With BEEF-vdW, we obtain for CdHgSe2 (space group P4/mmm) a formation energy of -0.22 eV/atom.
Calculations on indium platinum silicide (InPt2Si2) (space group C2/m) with rev-vdW-DF2 yield a formation energy of -0.43 eV/atom.
Calculations on lanthanum gold silicide (LaAu2Si2) (space group I4/mmm) with MS0 yield a formation energy of -0.67 eV/atom.
Calculations on intermetallic TaNb2V2 (space group Cmcm) with PET-MAD-S 1.6 (machine-learned potential) yield a formation energy of 0.01 eV/atom.
With vdW-DF3-opt1, we obtain for Sn2Si3Ge3 (space group Cm) a formation energy of 0.11 eV/atom.
Calculations on lead mercury selenide (PbHgSe2) (space group R3m) with r²SCAN+rVV10 yield a formation energy of -0.24 eV/atom.
With PBEsol, we obtain for Ca3Ag2Ga (space group Cmmm) a formation energy of -0.35 eV/atom.
Calculations on calcium magnesium sulfide (CaMgS2) (space group Cmcm) with PBEsol yield a formation energy of -1.75 eV/atom.
Calculations on sodium strontium actinium telluride (NaSr2AcTe4) (space group P2/m) with HSE06 yield a formation energy of -1.77 eV/atom.
Calculations on silver lanthanum indium silicide (Ag2LaInSi) (space group I4mm) with HSE06 (remark: doubtful: it includes the strain energy of another functional's geometry) yield a formation energy of -0.42 eV/atom.
Calculations on copper aluminum sulfide (Cu3AlS4) (space group I-42m) with MACE-MPA-0 (machine-learned potential) yield a formation energy of -0.52 eV/atom.
Calculations on BaSr5O6 (space group P-62m) with LDA yield a formation energy of -3.01 eV/atom.
Calculations on intermetallic TiHfNiAu (space group P4mm) with optB88-vdW yield a formation energy of -0.43 eV/atom.
With LDA, we obtain for Mg2Zn2Se3Te (space group Cm) (remark: doubtful: it includes the strain energy of another functional's geometry) a formation energy of -0.83 eV/atom.
Calculations on hafnium tin selenide (Hf5SnSe12) (space group F222) with LDA (remark: doubtful: it includes the strain energy of another functional's geometry) yield a formation energy of -1.07 eV/atom.
With PBEsol, we obtain for mercury magnesium selenide (Hg3MgSe4) (space group R3m) a formation energy of -0.45 eV/atom.
Calculations on Si3CN4 (space group Pm) with r2SCAN yield a formation energy of -0.47 eV/atom.
With SevenNet-0+D3(BJ) (machine-learned potential), we obtain for calcium oxide (CaO3) (space group Aea2) a formation energy of -1.52 eV/atom.
Calculations on intermetallic ZrPtGa2 (space group Cmcm) with PBEsol yield a formation energy of -0.83 eV/atom.
With MACE-MPA-0 (machine-learned potential), we obtain for barium gold boride (BaAu2B2) (space group I4/mmm) a formation energy of 0.33 eV/atom.
Calculations on titanium vanadium carbide (TiV3C4) (space group Pm-3m) with r²SCAN-L yield a formation energy of -0.67 eV/atom.
Calculations on barium platinum iridium germanide (BaPtIrGe2) (space group I-4m2) with HSE06 yield a formation energy of -0.74 eV/atom.
With TM, we obtain for CdZnTe2 (space group P-4m2) a formation energy of -0.33 eV/atom.
With PBEsol, we obtain for BAl2P2Sb (space group P3m1) a formation energy of -0.23 eV/atom.